Relaxed structures from a DFT study of a Si vacancy near the interface of nitrided SiO2 on the polar faces of 4H-SiC

They can include metastable forms and reference structures, such as a clean host or a free molecule. Learned potentials proposed many of the starting structures, and made any amorphous part.

A periodic cell (C83H3N13O62Si121), relaxed in r2SCAN:
282
Lattice="11.0972 0 0 -0.4268 11.089 0 -0.4669 -0.38 26.8402" pbc="T T T"
C 7.983 0.708 0.538
C 2.021 2.065 0.713
C 3.282 7.294 0.691
C 0.205 7.956 0.682
C 10.125 2.947 0.792
C 6.337 6.523 0.754
N 5 1.384 0.918
C 1.211 5.065 0.859
N 8.37 8.793 0.883
N 5.401 9.572 0.862
N 2.446 10.256 0.937
N 10.539 10.977 0.893
N 7.089 3.615 0.966
N 4.188 4.291 0.969
N 9.246 5.832 1.002
Si 7.099 10.014 1.249
Si 9.724 1.142 1.303
Si 6.676 1.909 1.343
Si 5.023 7.86 1.278
Si 1.99 8.557 1.327
Si 10.041 9.295 1.29
Si 1.572 0.33 1.355
Si 3.753 2.595 1.357
Si 0.759 3.339 1.421
Si 8.771 4.143 1.425
Si 5.837 4.784 1.432
Si 2.94 5.522 1.423
Si 8.044 7.083 1.401
Si 4.135 10.764 1.356
Si -0.162 6.257 1.461
C 1.573 0.384 3.243
C 9.678 1.14 3.207
C 6.705 1.863 3.235
C 4.989 7.78 3.196
C 1.989 8.503 3.225
C 10.12 9.245 3.204
C 7.124 10.035 3.18
C 4.138 10.739 3.244
C 3.709 2.598 3.253
C 0.741 3.342 3.287
C 8.825 4.096 3.292
C 5.85 4.836 3.298
C 2.878 5.571 3.291
C -0.124 6.295 3.311
C 7.975 7.064 3.276
Si 8.832 10.493 3.839
Si 6.273 0.147 3.873
Si 3.283 0.875 3.882
Si 0.295 1.611 3.874
Si 8.401 2.361 3.881
Si 5.423 3.097 3.891
Si 2.449 3.836 3.906
Si 10.54 4.569 3.914
Si 7.551 5.336 3.918
Si 4.578 6.07 3.903
Si 1.586 6.792 3.903
Si 9.685 7.544 3.9
Si 6.694 8.305 3.857
Si 3.706 9.012 3.86
Si 0.717 9.744 3.865
C 8.831 10.486 5.747
C 6.273 0.145 5.776
C 3.287 0.879 5.776
C 0.295 1.613 5.765
C 8.405 2.36 5.774
C 5.431 3.102 5.779
C 2.443 3.841 5.79
C 10.539 4.578 5.791
C 7.55 5.333 5.8
C 4.574 6.071 5.793
C 1.582 6.795 5.794
C 9.682 7.541 5.785
C 6.689 8.29 5.769
C 3.706 9.011 5.769
C 0.721 9.74 5.762
Si 1.577 0.374 6.377
Si 9.683 1.12 6.378
Si 6.703 1.867 6.412
Si 3.728 2.606 6.394
Si 0.726 3.345 6.389
Si 8.826 4.093 6.401
Si 5.846 4.832 6.42
Si 2.87 5.569 6.415
Si -0.134 6.31 6.407
Si 7.972 7.058 6.416
Si 4.988 7.793 6.418
Si 2.001 8.518 6.413
Si 10.112 9.261 6.397
Si 7.124 10.006 6.404
Si 4.138 10.738 6.404
C 1.58 0.369 8.267
C 9.682 1.121 8.252
C 6.703 1.87 8.306
C 3.742 2.609 8.267
C 0.72 3.349 8.261
C 8.819 4.099 8.275
C 5.84 4.83 8.312
C 2.87 5.568 8.299
C -0.139 6.314 8.287
C 7.974 7.055 8.311
C 4.985 7.788 8.314
C 1.997 8.516 8.311
C 10.115 9.26 8.286
C 7.123 10.004 8.303
C 4.138 10.739 8.303
Si 2.028 2.097 8.842
Si -0.131 -0.098 8.908
Si 7.988 0.639 8.932
Si 4.994 1.373 8.94
Si 10.088 2.847 8.856
Si 7.125 3.601 8.935
Si 1.154 5.096 8.891
Si 9.26 5.814 8.931
Si 6.265 6.556 8.947
Si 0.287 8.029 8.947
Si 8.411 8.783 8.941
Si 2.427 10.243 8.947
Si 4.135 4.328 8.95
Si 3.279 7.29 8.959
Si 5.413 9.508 8.953
C 2.088 2.248 10.637
C 10.833 -0.128 10.746
C 10.077 2.857 10.709
C 7.992 0.648 10.834
C 4.998 1.376 10.845
C 7.131 3.608 10.833
C 1.149 5.116 10.761
C 9.261 5.812 10.835
C 6.268 6.556 10.845
C 8.415 8.788 10.841
C 2.528 10.13 10.818
C 4.139 4.331 10.865
C 3.271 7.281 10.871
C 0.273 8.018 10.862
C 5.409 9.5 10.862
Si 0.717 3.327 11.162
Si 8.857 4.077 11.439
Si 7.985 7.056 11.447
Si 9.74 1.173 11.452
Si 6.703 1.888 11.457
Si 3.689 2.578 11.496
Si 5.859 4.83 11.486
Si 2.83 5.539 11.501
Si -0.136 6.283 11.498
Si 4.978 7.765 11.507
Si 1.952 8.51 11.533
Si 10.144 9.296 11.503
Si 7.128 10.018 11.471
Si 4.125 10.762 11.52
C 0.752 3.291 12.89
C 9.741 1.173 13.341
C 6.692 1.887 13.327
C 7.998 7.061 13.313
C 3.681 2.595 13.412
C 8.902 4.053 13.359
C 5.9 4.833 13.396
C 2.823 5.503 13.433
C -0.132 6.247 13.447
C 4.967 7.728 13.428
C 1.96 8.489 13.41
C 10.129 9.314 13.411
C 7.119 10.017 13.359
C 4.129 10.721 13.409
Si 8.421 2.359 13.934
Si 2.216 3.734 13.908
Si -0.373 4.375 13.902
Si 7.658 5.33 13.932
Si 6.267 0.165 13.98
C 1.574 0.423 13.975
Si 0.371 1.808 13.955
Si 5.429 3.129 14.008
Si 9.678 7.581 13.976
Si 6.7 8.269 13.984
Si 3.679 8.981 13.963
Si 8.824 10.556 13.956
Si 3.329 0.887 14.134
Si 4.551 5.966 14.062
Si 1.56 6.72 14.102
Si 0.719 9.744 14.163
C 0.731 3.35 15.209
H 6.712 8.263 15.466
O 8.436 2.197 15.576
O 7.935 5.44 15.55
O 3.485 8.905 15.589
O 8.607 10.738 15.597
N 6.365 0.419 15.722
O 3.737 0.994 15.734
O 4.553 5.684 15.704
N 9.505 7.75 15.692
N 5.435 3.127 15.769
N 1.628 6.739 15.886
N 0.741 9.342 15.897
Si 7.987 0.758 16.213
Si 5.156 1.495 16.349
H 0.715 3.335 16.298
Si 2.145 8.371 16.336
Si 8.979 6.294 16.446
Si 5.021 4.506 16.743
O 10.341 5.404 16.717
Si -0.625 8.723 16.754
Si 0.602 6.202 17.202
O 6.115 5.181 17.741
O 7.983 0.875 17.793
O 3.914 3.925 17.824
O 8.229 6.755 17.771
O 0.012 7.619 17.773
O 2.626 8.308 17.857
O 9.747 9.644 17.872
O 5.029 1.57 17.968
Si 6.876 6.355 18.544
O 1.156 5.603 18.629
O 5.964 7.687 18.693
O 0.292 0.626 18.825
Si 4.026 2.596 18.763
O 2.565 1.93 18.93
Si 10.015 10.455 19.239
Si 7.642 0.393 19.289
O 6.046 10.349 19.321
O 2.067 10.366 19.324
Si 2.486 8.807 19.372
Si 1.749 0.7 19.54
Si 5.551 8.848 19.747
O 9.017 -0.234 19.824
O 7.429 5.822 19.959
Si 0.685 6.346 20.037
O 3.963 8.784 20.019
O 7.409 1.739 20.149
O 10.142 6.209 20.132
O 1.449 7.799 20.12
O 4.599 2.853 20.243
O -0.368 9.791 20.574
Si 8.802 5.523 20.766
O 8.922 3.896 20.874
O 1.465 0.832 21.147
O 6.256 8.455 21.14
Si 7.915 2.713 21.353
O 1.188 5.617 21.402
Si 5.119 2.63 21.753
Si 0.228 10.67 21.826
O 6.544 3.387 21.919
O 5.421 1.079 22.144
O 8.574 6.142 22.232
O 7.609 10.428 22.177
O 8.65 1.843 22.509
Si 6.613 9.21 22.507
O 10.545 0.073 22.759
O 3.983 3.127 22.773
O 1.266 9.9 22.805
Si 8.988 0.337 23.005
Si 1.289 5.776 23.002
O 5.304 9.812 23.232
O 2.343 6.922 23.438
Si 5.277 0.24 23.522
Si 7.724 6.613 23.5
O 7.327 8.165 23.466
O 1.826 4.376 23.579
O 6.393 5.705 23.666
O -0.104 6.134 23.73
O 3.72 0.227 23.877
Si 3.183 3.666 24.057
Si 2.037 10.358 24.162
O 8.647 0.021 24.576
O 4.585 7.321 24.689
O 6.15 0.864 24.759
O 4.199 4.684 24.798
Si 5.294 5.867 24.83
O 8.63 6.538 24.817
Si 2.987 7.524 24.784
O 2.571 9.059 24.936
O 1.502 0.132 25.125
O 2.651 2.531 25.08
Si 10.122 6.056 25.092
O -0.056 2.163 25.203
O 8.264 2.376 25.343
Si 7.606 0.868 25.504
O 9.98 4.473 25.456
Si 1.419 1.654 25.679
Si 9.731 2.916 25.814
O 2.523 6.701 26.114
O -0.288 7.152 26.113
O 6.134 5.877 26.205
H 0.79 4.691 26.609

A periodic cell (C83H3N13O62Si121, charge +1, net moment 1 μB), relaxed in r2SCAN:
282
Lattice="11.0972 0 0 -0.4268 11.089 0 -0.4669 -0.38 26.8402" pbc="T T T"
C 7.983 0.72 0.553
C 2.026 2.079 0.719
C 3.283 7.309 0.701
C 0.205 7.97 0.691
C 10.126 2.958 0.801
C 6.339 6.534 0.759
N 5.003 1.399 0.936
C 1.212 5.079 0.871
N 8.373 8.81 0.899
N 5.403 9.59 0.878
N 10.543 10.994 0.909
N 7.091 3.627 0.979
N 4.189 4.305 0.983
N 9.248 5.845 1.014
N 2.448 10.273 0.953
Si 9.726 1.156 1.312
Si 5.024 7.875 1.28
Si 1.99 8.575 1.337
Si 10.046 9.312 1.301
Si 7.101 10.031 1.261
Si 1.575 0.347 1.367
Si 6.679 1.922 1.357
Si 3.754 2.609 1.366
Si 0.761 3.352 1.425
Si 8.774 4.155 1.43
Si 5.839 4.796 1.44
Si 2.94 5.537 1.43
Si 8.047 7.098 1.405
Si 4.136 10.781 1.369
Si -0.161 6.273 1.467
C 9.682 1.156 3.223
C 4.99 7.797 3.204
C 1.988 8.526 3.242
C 10.126 9.266 3.223
C 7.126 10.052 3.197
C 1.576 0.404 3.263
C 6.706 1.878 3.256
C 3.709 2.614 3.269
C 0.742 3.358 3.298
C 8.827 4.108 3.302
C 5.852 4.849 3.31
C 2.878 5.59 3.301
C -0.122 6.315 3.322
C 7.978 7.081 3.284
C 4.137 10.758 3.263
Si 6.271 0.161 3.887
Si 3.283 0.895 3.903
Si 0.297 1.628 3.889
Si 8.406 2.373 3.894
Si 5.421 3.111 3.906
Si 2.452 3.854 3.911
Si 10.542 4.589 3.913
Si 7.554 5.352 3.918
Si 4.582 6.088 3.903
Si 1.588 6.816 3.91
Si 9.688 7.567 3.907
Si 6.697 8.32 3.86
Si 3.707 9.03 3.869
Si 0.721 9.771 3.89
Si 8.835 10.51 3.852
C 6.267 0.157 5.798
C 3.286 0.903 5.81
C 0.298 1.637 5.789
C 8.412 2.368 5.796
C 5.424 3.115 5.807
C 2.445 3.865 5.8
C 10.539 4.604 5.793
C 7.556 5.349 5.802
C 4.581 6.089 5.793
C 1.585 6.827 5.807
C 9.687 7.573 5.799
C 6.693 8.305 5.774
C 3.708 9.029 5.786
C 0.728 9.782 5.808
C 8.833 10.503 5.765
Si 1.582 0.423 6.432
Si 9.694 1.124 6.403
Si 6.704 1.877 6.417
Si 3.712 2.629 6.423
Si 0.726 3.374 6.379
Si 8.829 4.108 6.394
Si 5.852 4.85 6.413
Si 2.877 5.597 6.404
Si -0.133 6.338 6.399
Si 7.979 7.076 6.413
Si 4.994 7.808 6.414
Si 2.006 8.55 6.437
Si 10.118 9.293 6.427
Si 7.125 10.018 6.408
Si 4.13 10.75 6.427
C 9.706 1.108 8.297
C 6.703 1.874 8.313
C 3.712 2.642 8.333
C 0.699 3.411 8.252
C 8.819 4.109 8.27
C 5.853 4.846 8.308
C 2.882 5.6 8.287
C -0.14 6.348 8.277
C 7.986 7.068 8.312
C 4.995 7.8 8.312
C 2.002 8.56 8.349
C 10.129 9.3 8.335
C 7.124 10.009 8.308
C 4.117 10.747 8.345
C 1.592 0.456 8.357
Si 10.077 2.856 8.838
Si 7.996 0.635 8.932
Si 4.991 1.384 8.93
Si 1.979 2.211 8.946
Si 7.13 3.607 8.921
Si 4.153 4.367 8.931
Si 1.16 5.154 8.856
Si 9.269 5.822 8.92
Si 6.279 6.57 8.938
Si 8.418 8.793 8.944
Si 5.414 9.514 8.949
Si -0.07 -0.082 9.001
Si 3.291 7.316 8.954
Si 0.29 8.045 8.959
Si 2.392 10.291 9.018
C 10.128 2.814 10.684
C 1.192 5.118 10.714
C 8.041 0.614 10.831
C 4.986 1.354 10.826
C 7.158 3.586 10.819
C 4.162 4.348 10.844
C 9.286 5.788 10.823
C 6.289 6.55 10.838
C 8.426 8.783 10.84
C 3.291 7.285 10.863
C 0.283 7.997 10.868
C 5.388 9.495 10.85
C 0.095 -0.112 10.961
Si 0.811 3.316 10.979
C 2.279 10.301 10.977
Si 9.796 1.118 11.45
Si 6.749 1.861 11.442
Si 8.899 4.045 11.413
Si 8.011 7.039 11.438
Si 3.878 2.654 11.499
Si 5.91 4.827 11.482
Si 2.853 5.558 11.486
Si -0.107 6.256 11.476
Si 4.995 7.751 11.499
Si 1.974 8.476 11.513
Si 10.142 9.256 11.508
Si 7.121 9.99 11.462
Si 4.091 10.718 11.485
C 1.517 -0.04 11.686
C 0.87 3.199 12.718
C 1.608 0.275 13.284
C 9.758 1.126 13.332
C 6.717 1.846 13.303
C 3.714 2.554 13.33
C 8.948 3.997 13.32
C 8.02 7.016 13.301
C 7.125 9.975 13.346
C 5.939 4.795 13.39
C 2.855 5.458 13.414
C -0.092 6.184 13.422
C 4.99 7.689 13.419
C 1.987 8.418 13.386
C 10.119 9.252 13.405
C 4.161 10.665 13.351
Si 0.421 1.74 13.76
Si 2.257 3.68 13.826
Si -0.307 4.291 13.778
Si 6.272 0.121 13.948
Si 3.334 0.811 13.93
Si 8.447 2.317 13.921
Si 7.71 5.286 13.918
Si 3.699 8.936 13.941
Si 5.475 3.091 13.991
Si 9.697 7.519 13.966
Si 6.722 8.225 13.981
Si 8.82 10.509 13.959
Si 4.58 5.929 14.055
Si 1.593 6.674 14.095
Si 0.729 9.659 14.067
C 0.786 3.202 15.056
O 8 5.381 15.529
H 6.738 8.219 15.461
O 3.592 0.935 15.562
O 8.391 2.165 15.557
O 3.504 8.914 15.562
O 8.542 10.717 15.585
N 6.285 0.387 15.683
N 5.348 3.064 15.735
O 4.567 5.649 15.69
N 9.532 7.711 15.673
N 0.749 9.388 15.817
N 1.659 6.752 15.868
H 0.729 3.188 16.142
Si 7.91 0.735 16.201
Si 5.009 1.419 16.269
Si 2.15 8.402 16.304
Si 9.027 6.248 16.439
Si 5.012 4.465 16.736
O 10.406 5.38 16.694
Si -0.609 8.727 16.706
Si 0.642 6.208 17.195
O 6.133 5.137 17.704
O 8.248 6.703 17.747
O 0.049 7.637 17.723
O 7.897 0.857 17.774
O 3.911 3.901 17.821
O 2.599 8.4 17.829
O 9.763 9.638 17.826
O 4.847 1.47 17.878
Si 6.889 6.313 18.524
O 1.184 5.622 18.625
Si 3.973 2.557 18.748
O 5.983 7.65 18.678
O 0.281 0.601 18.81
O 2.487 1.972 18.959
Si 10.009 10.427 19.218
Si 7.617 0.359 19.282
O 6.02 10.317 19.312
Si 2.477 8.831 19.37
O 2.088 10.401 19.383
Si 1.712 0.711 19.569
Si 5.547 8.808 19.735
O 8.569 10.803 19.774
O 7.44 5.783 19.937
Si 0.69 6.351 20.038
O 3.959 8.735 19.99
O 7.417 1.707 20.143
O 10.149 6.188 20.113
O 1.432 7.816 20.093
O 4.621 2.766 20.202
O -0.382 9.779 20.564
Si 8.811 5.498 20.758
O 8.929 3.871 20.867
O 6.241 8.431 21.137
O 1.398 0.844 21.165
Si 7.914 2.693 21.344
O 1.197 5.638 21.404
Si 5.118 2.604 21.733
Si 0.198 10.653 21.832
O 6.537 3.376 21.885
O 5.43 1.065 22.154
O 8.575 6.125 22.219
O 7.583 10.424 22.157
O 8.64 1.829 22.509
Si 6.601 9.197 22.499
O 3.975 3.123 22.737
O 10.513 0.027 22.773
O 1.255 9.897 22.803
Si 8.96 0.319 23.006
Si 1.296 5.779 23.008
O 5.3 9.798 23.242
O 2.353 6.92 23.447
O 7.338 8.159 23.448
Si 5.274 0.227 23.531
Si 7.731 6.606 23.49
O 1.829 4.372 23.567
O 6.398 5.702 23.669
O -0.095 6.136 23.739
O 3.713 0.22 23.869
Si 3.189 3.659 24.036
Si 2.029 10.356 24.161
O 8.616 0.007 24.575
O 4.59 7.318 24.707
O 6.134 0.859 24.775
O 4.206 4.674 24.78
Si 5.298 5.861 24.831
O 8.634 6.539 24.81
Si 2.992 7.526 24.794
O 2.566 9.059 24.94
O 1.501 0.134 25.13
O 2.658 2.529 25.068
Si 10.125 6.061 25.097
O -0.054 2.167 25.211
O 8.267 2.37 25.35
Si 7.596 0.869 25.509
O 9.981 4.479 25.469
Si 1.424 1.659 25.677
Si 9.732 2.92 25.818
O 2.522 6.709 26.128
O -0.294 7.161 26.124
O 6.131 5.866 26.214
H 0.791 4.705 26.621

A periodic cell (C83H3N13O62Si121, charge +1, net moment 1 μB), relaxed in r2SCAN:
282
Lattice="11.0972 0 0 -0.4268 11.089 0 -0.4669 -0.38 26.8402" pbc="T T T"
C 7.984 0.704 0.536
C 2.022 2.061 0.71
C 6.337 6.518 0.749
C 3.281 7.287 0.683
C 0.208 7.948 0.675
C 10.126 2.942 0.789
N 5.002 1.379 0.917
C 1.213 5.059 0.857
N 8.373 8.788 0.883
N 5.403 9.569 0.861
N 2.447 10.253 0.937
N 10.54 10.973 0.892
N 7.09 3.611 0.965
N 4.189 4.285 0.97
N 9.246 5.827 1.003
Si 7.101 10.012 1.241
Si 1.573 0.328 1.349
Si 9.724 1.139 1.296
Si 6.678 1.903 1.337
Si 5.025 7.859 1.272
Si 1.992 8.558 1.324
Si 10.044 9.293 1.284
Si 3.753 2.588 1.35
Si 0.76 3.333 1.415
Si 8.773 4.137 1.419
Si 5.838 4.778 1.427
Si 2.941 5.514 1.418
Si 8.047 7.08 1.397
Si 4.137 10.761 1.35
Si -0.16 6.25 1.455
C 1.575 0.38 3.241
C 9.68 1.135 3.204
C 6.707 1.858 3.232
C 4.989 7.774 3.191
C 1.991 8.498 3.222
C 10.123 9.239 3.203
C 7.125 10.03 3.177
C 4.14 10.735 3.242
C 3.71 2.593 3.252
C 0.742 3.336 3.285
C 8.826 4.091 3.29
C 5.851 4.831 3.297
C 2.879 5.566 3.288
C -0.123 6.289 3.309
C 7.975 7.059 3.275
Si 8.832 10.49 3.834
Si 6.274 0.144 3.868
Si 3.284 0.871 3.879
Si 0.295 1.607 3.871
Si 8.402 2.357 3.877
Si 5.425 3.091 3.886
Si 2.45 3.831 3.901
Si 10.541 4.564 3.909
Si 7.552 5.331 3.914
Si 4.578 6.066 3.899
Si 1.587 6.787 3.899
Si 9.686 7.539 3.895
Si 6.695 8.302 3.853
Si 3.707 9.01 3.857
Si 0.717 9.743 3.863
C 8.832 10.481 5.744
C 6.275 0.141 5.772
C 3.287 0.874 5.776
C 0.296 1.608 5.764
C 8.406 2.355 5.771
C 5.433 3.097 5.776
C 2.445 3.836 5.788
C 10.54 4.573 5.79
C 7.551 5.327 5.798
C 4.574 6.066 5.792
C 1.582 6.79 5.792
C 9.682 7.534 5.784
C 6.689 8.285 5.767
C 3.707 9.006 5.766
C 0.723 9.737 5.764
Si 1.579 0.373 6.381
Si 9.684 1.114 6.376
Si 6.706 1.861 6.409
Si 3.733 2.602 6.388
Si 0.73 3.338 6.385
Si 8.828 4.085 6.399
Si 5.848 4.825 6.417
Si 2.872 5.562 6.411
Si -0.131 6.302 6.405
Si 7.974 7.05 6.414
Si 4.991 7.786 6.416
Si 2.004 8.511 6.411
Si 10.112 9.253 6.396
Si 7.126 10 6.402
Si 4.143 10.732 6.401
C 1.577 0.369 8.279
C 9.681 1.113 8.251
C 6.703 1.867 8.303
C 3.744 2.609 8.262
C 0.72 3.348 8.262
C 8.82 4.094 8.276
C 5.842 4.827 8.309
C 2.869 5.564 8.298
C -0.14 6.311 8.289
C 7.973 7.05 8.31
C 4.984 7.785 8.313
C 1.997 8.513 8.306
C 10.112 9.254 8.283
C 7.122 9.999 8.302
C 4.139 10.736 8.298
Si 2.038 2.099 8.832
Si -0.133 -0.108 8.903
Si 7.986 0.634 8.933
Si 4.996 1.37 8.936
Si 10.089 2.839 8.856
Si 7.126 3.597 8.936
Si 4.141 4.327 8.948
Si 1.158 5.091 8.892
Si 9.261 5.809 8.934
Si 6.265 6.552 8.947
Si 0.288 8.026 8.947
Si 8.41 8.776 8.942
Si 2.43 10.238 8.936
Si 3.28 7.286 8.96
Si 5.414 9.504 8.953
C 2.108 2.29 10.637
C 10.807 -0.153 10.747
C 10.079 2.847 10.712
C 7.984 0.644 10.835
C 4.994 1.377 10.841
C 7.133 3.606 10.833
C 1.152 5.116 10.767
C 9.261 5.808 10.837
C 6.264 6.553 10.845
C 8.407 8.778 10.841
C 2.534 10.12 10.8
C 4.145 4.336 10.864
C 3.269 7.275 10.872
C 0.272 8.014 10.86
C 5.408 9.499 10.861
Si 0.705 3.33 11.17
Si 8.855 4.073 11.444
Si 9.717 1.163 11.453
Si 6.7 1.885 11.456
Si 3.713 2.593 11.501
Si 5.863 4.831 11.49
Si 2.837 5.542 11.505
Si -0.14 6.283 11.505
Si 7.978 7.052 11.45
Si 4.976 7.763 11.508
Si 1.956 8.499 11.519
Si 10.124 9.273 11.5
Si 7.121 10.011 11.47
Si 4.132 10.757 11.505
C 0.746 3.303 12.901
C 9.732 1.177 13.342
C 6.686 1.891 13.326
C 7.992 7.064 13.315
C 3.682 2.607 13.412
C 8.899 4.056 13.361
C 5.899 4.838 13.399
C 2.82 5.509 13.437
C 4.961 7.733 13.428
C 1.955 8.497 13.4
C 10.12 9.316 13.407
C 7.112 10.018 13.358
C 4.122 10.729 13.398
C -0.135 6.255 13.45
Si 8.411 2.364 13.94
Si 2.214 3.746 13.914
Si -0.382 4.392 13.911
Si 7.656 5.335 13.938
Si 6.262 0.17 13.98
C 1.564 0.439 13.994
Si 0.337 1.839 13.972
Si 5.432 3.137 14.017
Si 9.669 7.584 13.982
Si 6.694 8.271 13.989
Si 3.674 8.989 13.96
Si 8.812 10.558 13.96
Si 3.351 0.903 14.129
Si 4.549 5.971 14.069
Si 1.558 6.73 14.107
Si 0.704 9.723 14.16
C 0.717 3.359 15.211
H 6.706 8.265 15.47
O 8.428 2.197 15.578
O 7.94 5.445 15.552
O 3.476 8.928 15.582
O 8.598 10.742 15.597
N 6.353 0.422 15.719
O 3.723 1 15.73
O 4.549 5.686 15.706
N 9.499 7.761 15.693
N 5.429 3.129 15.773
N 1.628 6.762 15.884
N 0.732 9.367 15.89
Si 7.975 0.759 16.22
H 0.697 3.337 16.3
Si 2.142 8.393 16.342
Si 5.146 1.498 16.355
Si 8.981 6.301 16.452
O 10.35 5.419 16.709
Si 5.021 4.512 16.753
Si -0.636 8.739 16.756
Si 0.605 6.219 17.206
O 6.121 5.189 17.738
O 7.965 0.878 17.796
O 3.915 3.931 17.829
O 8.234 6.759 17.777
O 0.015 7.638 17.767
O 2.619 8.345 17.859
O 9.738 9.659 17.87
O 5.014 1.57 17.97
O 1.16 5.618 18.626
Si 6.88 6.358 18.552
O 5.973 7.692 18.696
O 0.308 0.624 18.816
Si 4.025 2.604 18.775
O 2.563 1.946 18.946
Si 10.02 10.466 19.241
Si 7.641 0.4 19.302
O 6.052 10.35 19.336
Si 2.49 8.82 19.386
O 2.087 10.383 19.357
Si 1.752 0.71 19.556
O 9.027 -0.21 19.827
Si 5.557 8.847 19.757
O 7.435 5.818 19.961
Si 0.69 6.352 20.042
O 3.97 8.775 20.023
O 10.148 6.212 20.133
O 1.45 7.806 20.119
O 7.409 1.749 20.154
O 4.614 2.862 20.246
O -0.365 9.795 20.572
Si 8.809 5.526 20.771
O 8.93 3.9 20.886
O 6.261 8.447 21.149
O 1.448 0.845 21.157
Si 7.921 2.717 21.362
O 1.198 5.618 21.401
Si 5.127 2.635 21.759
Si 0.226 10.67 21.829
O 6.552 3.39 21.933
O 5.423 1.082 22.146
O 8.579 6.154 22.234
O 7.606 10.43 22.175
O 8.658 1.841 22.512
Si 6.614 9.21 22.512
O 10.544 0.059 22.77
O 3.987 3.13 22.776
O 1.271 9.899 22.801
Si 8.988 0.333 23.005
Si 1.297 5.774 23.001
O 5.303 9.812 23.235
O 2.352 6.919 23.438
Si 5.276 0.24 23.521
Si 7.728 6.62 23.502
O 7.33 8.172 23.479
O 1.827 4.375 23.584
O 6.396 5.711 23.667
O -0.097 6.136 23.728
O 3.72 0.227 23.879
Si 3.187 3.666 24.058
Si 2.038 10.357 24.159
O 8.644 0.019 24.577
O 4.589 7.322 24.709
O 6.146 0.866 24.762
O 4.2 4.685 24.804
Si 5.298 5.866 24.829
O 8.633 6.537 24.821
Si 2.991 7.526 24.782
O 2.569 9.057 24.94
O 1.503 0.128 25.126
O 2.655 2.531 25.084
Si 10.126 6.053 25.084
O -0.055 2.16 25.201
O 8.263 2.377 25.345
Si 7.604 0.869 25.497
O 9.986 4.473 25.459
Si 1.421 1.651 25.672
Si 9.732 2.914 25.807
O 2.52 6.699 26.116
O -0.283 7.15 26.113
O 6.14 5.87 26.206
H 0.792 4.684 26.607
